Calculated properties

According to PBEsol, a 2D sheet of InCl3 (indium chloride) (in the InBr3 lattice) (remark: without LO-TO splitting) has a highest optical phonon frequency at Γ of 275 cm⁻¹.